Calculated properties

HSE06 hybrid DFT predicts that a (110)-oriented cubic MgPtPdAl surface [#216] (thickness t = 8.7 Å) (remark: doubtful: it includes the strain energy of another functional's geometry) has a surface energy of 1.19 J/m².
DFT (PBEsol) gives a (100)-oriented monoclinic CaIrB surface [#12] (thickness t = 10.5 Å) a surface energy of 1.96 J/m².
LDA (VWN) predicts that a (010)-oriented orthorhombic VCr surface [#65] (thickness t = 8.3 Å) (remark: doubtful: it includes the strain energy of another functional's geometry) has a surface energy of 3.19 J/m².
PET-MAD-S 1.6 (machine-learned potential) gives a (100)-oriented orthorhombic Y3GeC surface [#63] (thickness t = 3.7 Å) (remark: doubtful: the cells may differ in a second way, such as a distortion that only some of them made, so their differences needn't come from the stated change) a surface energy of 0.91 J/m².
LAK predicts that the (001) surface of MgCuP [P4/nmm] (12.2 Å film) (remark: doubtful: it includes the strain energy of another functional's geometry) has a surface energy of 0.75 J/m².
r2SCAN meta-GGA predicts that the (11-20) surface of YScPd2Ga2 [P-3m1] (4.4 Å film) has a surface energy of 1.50 J/m².
r2SCAN+SOC predicts that a (001)-oriented monoclinic V5Ru2 surface [#12] (thickness t = 13.1 Å) (remark: doubtful: it includes the strain energy of another functional's geometry) has a surface energy of 3.19 J/m².
PET-MAD-S 1.6 (machine-learned potential) gives a (11-20)-oriented rhombohedral SrIrCuZn surface [#160] (thickness t = 10.7 Å) a surface energy of 1.21 J/m².
SG4 gives the (010) surface of Sc6SeS5 [C2/m] (16.5 Å film) (remark: doubtful: it includes the strain energy of another functional's geometry) a surface energy of 1.19 J/m².
HSE06 hybrid DFT gives a (010)-oriented monoclinic MgSnZn2O4 surface [#8] (thickness t = 6.7 Å) (remark: doubtful: it includes the strain energy of another functional's geometry) a surface energy of 0.40 J/m².
SG4 gives a (100)-oriented tetragonal Ni6SiS2 surface [#107] (thickness t = 5.2 Å) (remark: doubtful: it includes the strain energy of another functional's geometry) a surface energy of 1.65 J/m².
DFT (PBEsol) predicts that a (11-20)-oriented rhombohedral Cs5CuBi2 surface [#166] (thickness t = 6.4 Å) has a surface energy of 0.16 J/m².
DFT (PBEsol) gives a (001)-oriented orthorhombic Mg5ZnGa6 surface [#71] (thickness t = 19.0 Å) a surface energy of 0.75 J/m².
BEEF-vdW gives the (110) surface of Sc3NiZn2 [P4/mmm] (9.1 Å film) (remark: doubtful: it includes the strain energy of another functional's geometry) a surface energy of 1.32 J/m².
HISS gives a (001)-oriented monoclinic Ti2TaNb8 surface [#12] (thickness t = 12.3 Å) (remark: doubtful: it includes the strain energy of another functional's geometry) a surface energy of 2.48 J/m².
r2SCAN meta-GGA predicts that a (010)-oriented orthorhombic SrAg2GaSn surface [#44] (thickness t = 9.0 Å) has a surface energy of 0.81 J/m².
HISS gives the (100) surface of MgLaZnIn2 [I-4m2] (4.5 Å film) (remark: doubtful: it includes the strain energy of another functional's geometry) a surface energy of 0.94 J/m².
DFT-LDA gives a (100)-oriented tetragonal Cs2ZnSnTe4 surface [#121] (thickness t = 18.0 Å) (remark: doubtful: it includes the strain energy of another functional's geometry) a surface energy of 0.23 J/m².
MACE-MPA-0 (machine-learned potential) predicts that a (100)-oriented orthorhombic MgH2OCl2 surface [#62] (thickness t = 13.2 Å) has a surface energy of 0.16 J/m².
HSE03 gives a (110)-oriented cubic ScZrRuFe surface [#216] (thickness t = 8.9 Å) (remark: doubtful: it includes the strain energy of another functional's geometry) a surface energy of 1.37 J/m².
r2SCAN meta-GGA predicts that the (100) surface of Pd4Au3Al [I4/mmm] (10.2 Å film) has a surface energy of 1.39 J/m².
HSE06 hybrid DFT gives a (11-20)-oriented hexagonal MgGa surface [#187] (thickness t = 7.9 Å) (remark: doubtful: it includes the strain energy of another functional's geometry) a surface energy of 0.68 J/m².
MACE-MPA-0 (machine-learned potential) gives a (10-10)-oriented rhombohedral AcOH surface [#166] (thickness t = 4.8 Å) a surface energy of 0.94 J/m².
PET-OMAD-S (machine-learned potential) predicts that the (110) surface of La8AuZn2 [C2/m] (10.0 Å film) has a surface energy of 0.76 J/m².